Computed values

crystal	space group	case	functional	result
orthorhombic NiTiGe	Pnma	(210) slab	DFT (r2SCAN)	ΔE_ads of undissociated CH4 at the r²SCAN level -0.21 eV
orthorhombic Ba4As4Se11	Pnnm	-	hybrid DFT (HSE06)	computed smallest valence-to-conduction band separation at the same k-point 1.57 eV; computed band gap including spin-orbit coupling 1.52 eV
rhombohedral Fe7Mn6	R-3m	-	r2SCAN, with faces that a learned potential relaxed and DFT didn't	formation energy of a 5 nm nanoparticle from MLIP-relaxed slabs (no DFT relaxation) 0.263 eV per atom
Ag2SeF6	P42/mnm	-	r2SCAN+rVV10	net magnetic moment μ 0.00 μB per atom
NaSrZrSbO6	F-43m	-	DFT (r2SCAN)	net magnetic moment μ 0.00 μB per atom
rhombohedral Mg5Se4S	R-3m	-	G0W0@r2SCAN	computed G0W0 band gap 3.62 eV
alpha-GeS	-	-	r2SCAN+D4	shear modulus G 23 GPa; Young modulus 54 GPa
rhombohedral InBiTe2	R-3m	-	hybrid DFT (HSE06)	computed bandgap energy 0.00 eV
triclinic Ti3MnNd3NaO12	P1	-	hybrid DFT (HSE06)	density ρ 5.90 g/cc; E_compound − E_competing phases 22 meV atom⁻¹
K4Au7Ge2	R-3m	(0001) surface	DFT (r2SCAN)	work function Φ 2.81 eV
orthorhombic IrSbS	Pca21	-	hybrid DFT (HSE06)	computed bandgap energy 1.81 eV
cubic Cu3IrY4	Im-3m	(111) slab	DFT (r2SCAN)	surface energy σ 1.32 J/m2